First-principles data

Formula; Case; Theory; Remark; Result
am-Ga₂O₃; "Ga atom (bonded to 4 O; 3.84 Å from the defect) at an O vacancy with one H 2.5 Å away (charge -1; as H on metal; the missing O was bonded to 3 Ga; the metals nearest to the vacant site are Ga at 1.1 Å, Ga at 1.6 Å, Ga at 2.5 Å, Ga at 3.1 Å and Ga at 3.4 Å)"; r2SCAN; "such values missed their lab check; a learned potential made the glass; metals trap two of the electrons"; "⁷¹Ga QCC (C_Q) -11.7 MHz; ηQ 0.85"
amorphous Ga-Zn-O with Ga:Zn = 5:1; "Ga atom (bonded to 4 O; 3.96 Å from the defect) at an O vacancy holding two H (charge +2; as one H on metal and a hydroxyl; the missing O was bonded to 2 Ga and 1 Zn; nearest metals Ga at 1.8 Å, Ga at 2.1 Å, Zn at 2.5 Å, Ga at 2.9 Å and Ga at 3.1 Å)"; r2SCAN; "such values missed their lab check; a learned potential made the glass"; "⁷¹Ga QCC (C_Q) 10.2 MHz; ηQ 0.46"
amorphous In-Ga-Zn oxide (In:Ga:Zn = 2:3:1); "Ga atom (bonded to 5 O; 3.76 Å from the defect) at an O vacancy holding one H (charge -1; as H on metal; the missing O was bonded to 1 In, 2 Ga and 1 Zn; nearest metals Zn at 1.6 Å, Ga at 2.0 Å, Ga at 2.1 Å, In at 2.5 Å and Ga at 2.9 Å)"; LAK on r2SCAN geometries; "such values missed their lab check; a learned potential made the glass; it may ionize in a larger cell; metals trap two of the electrons, and in HSE06 such forms are almost never as stable as charge +1"; ⁷¹Ga QCC (C_Q) -23.2 MHz
amorphous In-Ga-O with In:Ga = 1:5; "Ga atom (bonded to 5 O; 1.99 Å from the defect) at an O vacancy (charge +2; the missing O was bonded to 3 Ga; nearest metals Ga at 1.9 Å, Ga at 1.9 Å, Ga at 2.0 Å, Ga at 3.5 Å and Ga at 3.6 Å)"; HSE06 on r2SCAN geometries; "such values missed their lab check; a learned potential made the glass"; ⁷¹Ga QCC (C_Q) 18.4 MHz